At the r2SCAN level, MgVBe2 (space group P2/m) shows an E$_{f}$ of 0.06 eV per atom. At the r2SCAN+rVV10 level, MgCoTe$_{3}$ (space group P2$_{1}$, monoclinic) shows an atomic volume of 24.0 Å³ per atom. At the r2SCAN level, a Nb$_{6}$NiCu(312) slab (space group Pm$\bar{3}$, cubic) shows an E$_{surf}$ of 2.42 J m⁻². According to r2SCAN, Li$_{2}$SrCr$_{2}$Se$_{5}$ (space group P6$_{3}$/mmc, hexagonal) has a ρ of 4.47 g/cm^3, an energy relative to competing phases of 188 meV atom⁻¹, a cohesive energy per atom of 3.64 eV per atom and a DOS(E$_{F}$) of 0.21 per eV per atom. At the r2SCAN level, Al$_{2}$Hf$_{3}$N$_{5}$ (space group R3m, rhombohedral) shows an atomic volume of 11.8 Å³ per atom. According to r2SCAN+rVV10, a SrTe(321) slab (space group I$\bar{4}$3m, cubic) has an E$_{surf}$ of 0.48 J m⁻². According to r2SCAN+rVV10, NiGa$_{2}$Nb$_{8}$Te$_{8}$ (space group I222, orthorhombic) has an atomic volume of 24.5 Å³ per atom. According to r2SCAN+rVV10, Y$_{3}$AlSb$_{4}$ (space group Pmn2$_{1}$, orthorhombic) has an atomic volume of 29.9 Å³ per atom. According to PBEsol+DMFT at 600 K with a fixed double counting, paramagnetic, LaMn$_{4}$Sb$_{12}$ (space group Im$\bar{3}$, cubic) (double counting: fixed, kelvin: 600) has a paramagnetic DMFT band gap of 0.0 eV, a long-time μ$_{loc}$ (DMFT) of 2.80 Bohr magnetons and an instantaneous local moment (DFT+DMFT) of 3.13 Bohr magnetons. According to r2SCAN+rVV10, Ga$_{3}$Br$_{5}$ (space group R3, rhombohedral) has a magnetic moment of 0.00 μ_B/atom. According to r2SCAN+U, NiSc$_{3}$O$_{6}$ (space group P$\bar{1}$, triclinic) has a magnetic moment of 0.10 μ_B/atom. At the r2SCAN level, Zn$_{3}$RuO$_{5}$ (space group Pmn2$_{1}$, orthorhombic) shows a ρ of 6.15 g/cm^3, an energy relative to competing phases of 21 meV atom⁻¹, a cohesive energy per atom of 4.24 eV per atom and a DOS(E$_{F}$) of 0.12 per eV per atom. At the r2SCAN+rVV10 level, the (100) surface of Ru2OBr2Cl4 (space group Cm) (remark: may be polar) shows an E$_{surf}$ of 0.15 J m⁻². According to r2SCAN+rVV10, Y$_{2}$SbO$_{5}$ (space group P$\bar{1}$, triclinic) has an atomic volume of 13.8 Å³ per atom. According to r2SCAN+U+rVV10, MnGeO3(TeO3) (space group P3) has an atomic volume of 11.0 Å³ per atom. According to the RPA on the bulk modulus (on r2SCAN's orbitals), MgIr$_{2}$Zn$_{5}$ (space group P4/mmm, tetragonal) has a RPA bulk modulus of 140 GPa.